Computed values

When Ca26HgO27 (Fm-3m) is calculated with r2SCAN0, the magnetization M is 0.00 Bohr magnetons per atom.
We ran r2SCAN+rVV10 on Al2SbP (P-4m2) and found that its magnetization M is 0.00 Bohr magnetons per atom.